Simulation summary

cubic ScB₁₂ (100)/cubic SrO (100) interface
functional: r2SCAN+rVV10
minimum interfacial distance: 1.50 Å
dipole potential step across the interface: 4.29 eV

Hf5CuSn3 (P63/mcm)
functional: r2SCAN+rVV10
bulk modulus B: 131 GPa

Hf₆ZrSnO₁₆ (P4̄2m, No. 111), (110) facet
functional: DFT-r2SCAN
surface energy per unit area: 1.15 J/m^2

zinc-blende ZnTe (110)/tetragonal InGaSb₂ (112) [zincblende (110)] heterointerface
functional: r2SCAN+rVV10 with HSE06 band edges
valence-band edge of ZnTe above that of InGaSb₂: -0.760 eV
conduction-band edge of ZnTe above that of InGaSb₂: 1.16 eV

Fm-3m AgBr(100) on P21/c Ag2SiS3(001)
functional: r2SCAN+rVV10
work of separation per unit area: 0.483 J/m^2
minimum interfacial distance: 2.65 Å
dipole potential step across the interface: 0.789 eV

cubic CdS (110)/monoclinic As₂Se₃ (010) heterointerface
functional: r2SCAN+rVV10 with HSE06 band edges
valence-band edge of CdS above that of As₂Se₃: -0.564 eV
conduction-band edge of CdS above that of As₂Se₃: -0.419 eV

Fm-3m Th(100) on Fd-3m C(100)
functional: r2SCAN+rVV10 with HSE06 band edges
remark: this method failed a lab check: a barrier's change between two metals on one substrate
φ_Bn: 4.14 eV
φ_Bp: 1.17 eV

cubic SrF₂ (111)/hexagonal GaS (0001) heterointerface, coincidence cell 2
functional: r2SCAN+rVV10 with HSE06 band edges
valence-band edge of SrF₂ above that of GaS: -3.48 eV
conduction-band edge of SrF₂ above that of GaS: 3.32 eV

W₈Ge (R3̄, No. 148)
functional: DFT-r2SCAN
elastic shear modulus: 125 GPa
modulus of elasticity in tension: 330 GPa

HoPtAl (Pnma, No. 62)
functional: DFT-r2SCAN
bulk modulus B: 126 GPa

α-Al (100)/hexagonal ZnO (101̄0)
functional: r2SCAN+rVV10 with HSE06 band edges
remark: this method failed a lab check: a barrier's change between two metals on one substrate
φ_Bn: -0.168 eV
φ_Bp: 2.69 eV
observed: Al on ZnO: Schottky barrier for electrons 0 eV (single crystal, nonpolar face, vacuum-cleaved)

fcc Au (100)/cubic GaN (100)
functional: r2SCAN+rVV10 with HSE06 band edges
remark: this method failed a lab check: a barrier's change between two metals on one substrate
φ_Bn: 1.02 eV
φ_Bp: 1.99 eV
observed: Au on GaN: Schottky barrier for electrons 0.94 eV (film, undoped n-type, grown on sapphire by HVPE, C-V), Schottky barrier for holes 1.9 eV (chemically cleaned, air-exposed surface, SXPS)

P6/mmm ThIr5(0001) on P63/mmc WSe2(0001)
functional: r2SCAN+rVV10 with HSE06 band edges
remark: this method failed a lab check: a barrier's change between two metals on one substrate
φ_Bn: 0.704 eV
φ_Bp: 0.712 eV

rhombohedral RbSmS₂ (0001)/trigonal Ge₂Sb₂Te₅ (0001) heterointerface
functional: r2SCAN+rVV10 with HSE06 band edges
remark: 4f levels left out
valence-band edge of RbSmS₂ above that of Ge₂Sb₂Te₅: 0.197 eV
conduction-band edge of RbSmS₂ above that of Ge₂Sb₂Te₅: 2.95 eV

AlB2-type YSi₂ (101̄1)/orthorhombic AlGaN₂ (010) [wurtzite (10-10)] interface
functional: r2SCAN+rVV10
minimum interfacial distance: 2.34 Å
dipole potential step across the interface: -0.345 eV

hcp Os (101̄1)/δ-Ni₂Si (100) interface, coincidence cell 2
functional: r2SCAN+rVV10
work of separation per unit area: 4.67 J/m^2
minimum interfacial distance: 2.33 Å
work function difference (Os minus Ni₂Si): 0.804 eV